Calculated properties

compound, symmetry, method, result, experiment
wurtzite ZnO, -, DFT-HSE06, computed least direct gap 2.51 eV; density 5.66 g/cm³; energy above competing phases -961 meV/atom, "band gap 3.37 eV (wurtzite, bulk), density 5.67 g/cm³ (wurtzite, 300 K)"
BiSeS, Cmc21, vdW-DF-cx, net magnetic moment 0.0 μB/atom, -
ordered Ge0.5Si0.5O2(130) slab, C2/c, DFT-r2SCAN, surface energy 1.2 J/m2, -
Cd5(SH)2S3BrCl, Pmn21, HSE06+D3, formation energy -0.7 eV/atom, -